Calculated properties

Compound	System	Functional	Remark	Log10 of an upper bound on the rate constant in cm³ molecule⁻¹ s⁻¹ (100 °C, high-pressure limit)	Log10 of an upper bound on the rate constant in cm³ molecule⁻¹ s⁻¹ (200 °C, high-pressure limit)	Log10 of an upper bound on the rate constant in cm³ molecule⁻¹ s⁻¹ (300 °C, high-pressure limit)	Log10 of an upper bound on the rate constant in cm³ molecule⁻¹ s⁻¹ (400 °C, high-pressure limit)
the gas-phase protolysis Ni(acac)2 + (CH3)3CNH2 → Ni((CH3)3CNH)(acac) + Hacac	Hacac: acetylacetone (enol), acac: acetylacetonate	collision-limit rate theory on PBE0-D3(BJ)//ωB97X-D3(BJ)	the same calculation in ωB97M-V missed its lab check on rates; no saddle was found, and the real rate may be far lower; a ground state's spin is unsure	-24.3	-21.1	-19.0	-17.5
vapor-phase ligand metathesis of GaF<sub>3</sub> with SnCl<sub>4</sub> giving GaClF<sub>2</sub> and SnCl<sub>3</sub>F	-	collision theory for hard spheres 5 Å across	not checked against measurements; no saddle was found, and the real rate may be far lower; one step's saddle wasn't found in DFT	-9.6	-9.6	-9.5	-9.5